Computed values

## Ti<sub>5</sub>Se(001) slab (C2/m)
r2SCAN meta-GGA results
E<sub>vac</sub> − E<sub>F</sub>: 3.58 eV

## FeRh4Si2 (Pnma), (010) surface
r2SCAN meta-GGA results
E<sub>vac</sub> − E<sub>F</sub>: 4.76 eV

## Sc3Se (Pnma), (031) surface
r2SCAN meta-GGA results
E<sub>vac</sub> − E<sub>F</sub>: 3.45 eV

## ZrFeIr(031) slab (Imma)
r2SCAN meta-GGA results
E<sub>vac</sub> − E<sub>F</sub>: 3.98 eV

## CuPd5S8 (F-43m), (310) surface
r2SCAN meta-GGA results
E<sub>vac</sub> − E<sub>F</sub>: 5.44 eV

## HfRh3B (Pm-3m), (210) surface
DFT (PBEsol) results
E<sub>vac</sub> − E<sub>F</sub>: 4.21 eV

## LaPt<sub>2</sub>Al<sub>3</sub>(11-20) slab (P6/mmm)
r2SCAN meta-GGA results
E<sub>vac</sub> − E<sub>F</sub>: 3.92 eV

## arsenopyrite-type FeAsSe(100) slab, non-spin-polarized
r2SCAN meta-GGA results
E<sub>vac</sub> − E<sub>F</sub>: 4.99 eV